InF3(01-12) surface, ligand transfer F* + B(CH3)3 → CH3* + BF(CH3)2, which hands CH3 to a top In atom (originally bonded to 6 F), in-plane supercell area: 1.17 nm2 by ωB97M-V//r2SCAN+rVV10 (remark: not checked against measurements) => energy of the most strongly bound state found (relative to the separated reactants) -1.10 eV, reaction energy (from the most strongly bound state found to the separated products) 1.10 eV
alpha-AlF3(11-20), ligand transfer F* + AlCl(CH3)2 → CH3* + AlFCl(CH3), which hands CH3 to a top Al atom (originally bonded to 5 F), in-plane supercell area: 1.39 nm2 by r2SCAN+rVV10 (remark: not checked against measurements) => energy of the most strongly bound state found (relative to the separated reactants) -3.19 eV, reaction energy (from the most strongly bound state found to the separated products) 3.06 eV
amorphous Al2O3 surface with an F coverage of 7.2 nm⁻², ligand transfer F* + Zn(C2H5)2 → C2H5* + ZnF(C2H5), which hands C2H5 to a top Al atom (originally bonded to 2 O and 2 F), in-plane supercell area: 1.11 nm2 by RPBE//r2SCAN+rVV10 (remark: not checked against measurements; one patch of a glass that a learned potential made; the surface is metastable, as it has a lower form) => energy of the most strongly bound state found (relative to the separated reactants) -0.11 eV, reaction energy (from the most strongly bound state found to the separated products) 0.81 eV